First-principles data

RPBE gives Cd substituting for Na in Na2BaNBr (P4/mmm) (25% Cd) a density of electronic states g(E) within roughly 0.4 eV on either side of the Fermi level of 0.193 states/eV per atom.
MS2 predicts that the cobalt hafnium zirconium silicide Co₄HfZrSi₄ (Cmmm, No. 65) has a density of electronic states g(E) within roughly 0.4 eV on either side of the Fermi level of 0.440 states/eV per atom.
LDA gives an Al dopant on an Ir site in pyrite iridium dioxide (12.5% Al substitution) a density of electronic states g(E) within roughly 0.4 eV on either side of the Fermi level of 0.560 states/eV per atom.
PBE predicts that rutile vanadium(IV) oxide (P4₂/mnm, No. 136) has a density of electronic states g(E) within roughly 0.4 eV on either side of the Fermi level of 0.503 states/eV per atom, a spin polarisation near the Fermi level of 85.88 % and a maximum local spin moment of 1.011 μ_B.
PBEsol gives HfTi3Si4 (Pm) a density of electronic states g(E) within roughly 0.4 eV on either side of the Fermi level of 0.380 states/eV per atom.
PBE predicts that intermetallic MgPb₂ (P6̄m2, No. 187) has a density of electronic states g(E) within roughly 0.4 eV on either side of the Fermi level of 0.496 states/eV per atom.
LDA predicts that SnPbSi₄C₅Ge (Cm, No. 8) has a density of electronic states g(E) within roughly 0.4 eV on either side of the Fermi level of 0.109 states/eV per atom.
PBEsol predicts that neutral C at an interstitial site in intermetallic Fe₃Co₂Al (P4/mmm, No. 123) (calculated in a cell of 24 atoms) has a density of electronic states g(E) within roughly 0.4 eV on either side of the Fermi level of 0.849 states/eV per atom, a spin polarisation near the Fermi level of -51.90 % and a net spin magnetic moment per cell of 38.42 μ_B.
PBE predicts that a Na dopant on a Hf site in HfNb₂CN₂ (P3̄m1, No. 164) (sublattice concentration 1/4) has a density of electronic states g(E) within roughly 0.4 eV on either side of the Fermi level of 0.277 states/eV per atom.
LAK gives the titanium iridium oxide TiIrO₃ (R3c, No. 161) a density of electronic states g(E) within roughly 0.4 eV on either side of the Fermi level of 0.456 states/eV per atom, a spin polarisation near the Fermi level of 92.87 % and a maximum local spin moment of 0.630 μ_B.
r2SCAN predicts that an Al dopant on a Si site (next to 6 Co, 1 Ni and 6 Si) in cobalt nickel silicide Co₃NiSi₄ (R3, No. 146) (12.5% Al substitution) has a density of electronic states g(E) within roughly 0.4 eV on either side of the Fermi level of 0.279 states/eV per atom.
PBE predicts that intermetallic Zr₃Ag₃In₂ (Pmm2, No. 25) has a density of electronic states g(E) within roughly 0.4 eV on either side of the Fermi level of 0.829 states/eV per atom.